Simulation summary

- tetragonal Ru₂CoPt₄Cu (P4/mmm): r²SCAN-L magnetic moment per atom 0.56 μB per atom
- monoclinic In₄Pd₆SnPb (C2/m), +0.5% biaxial strain in the (100) plane: PET-OMat-S (machine-learned potential) strain energy 0.313 meV per atom, average of the two in-plane principal stresses (tension taken as positive) 0.532 GPa